{"formula": "Rb3Sr2PaTe6", "sg": "C2/m, monoclinic", "xc": "r²SCAN+rVV10", "hole effective mass at 9 degrees from the crystallographic a direction [m0]": 2.1, "hole effective mass along b [m0]": 2.8, "mh* (9° from c*) [m0]": 9.2}